## Mn$_{17}$Fe$_{12}$ [I$\bar{4}$3m]
DFT (r2SCAN) results
bulk modulus B$_0$: 95 GPa

## InSn$_5$Te$_4$ [I4/mmm]
DFT (r2SCAN) results
bulk modulus B$_0$: 43 GPa

## MnCoGe [Pnma]
DFT (r2SCAN) results
bulk modulus B$_0$: 152 GPa

## MgAl$_3$ [R$\bar{3}$m]
DFT (PBEsol) results
bulk modulus B$_0$: 67 GPa

## TaVO5 [Pnma]
r2SCAN+U+rVV10 results
bulk modulus B$_0$: 58 GPa

## La$_2$Mg$_{14}$Ga$_3$ [R$\bar{3}$m]
DFT (r2SCAN) results
bulk modulus B$_0$: 46 GPa

## Y$_2$SbTe$_3$ [P$\bar{4}$m2]
r2SCAN+rVV10 results
bulk modulus B$_0$: 66 GPa

## FeSn$_2$SbO$_8$ [Immm]
r2SCAN+U results
bulk modulus B$_0$: 207 GPa

## AuO [Pbcn]
DFT (r2SCAN) results
bulk modulus B$_0$: 102 GPa

## Mn$_3$Al$_5$N$_8$ [P3m1]
DFT (r2SCAN) results
bulk modulus B$_0$: 188 GPa

## LuZr$_2$Ti$_3$CuTe$_2$ [Amm2]
r2SCAN+rVV10 results
bulk modulus B$_0$: 91 GPa

## LiAlC [F$\bar{4}$3m]
DFT (r2SCAN) results
bulk modulus B$_0$: 137 GPa

## PoS$_2$ [R$\bar{3}$m]
r2SCAN+D4 results
bulk modulus B$_0$: 29 GPa

## VSi$_2$N$_4$ [P6$_3$/mmc]
r2SCAN+rVV10 results
bulk modulus B$_0$: 131 GPa

## YTc$_3$Si$_2$ [Cmcm]
r2SCAN+rVV10 results
bulk modulus B$_0$: 173 GPa

## InTeBr [P3m1]
r2SCAN+rVV10 results
bulk modulus B$_0$: 20 GPa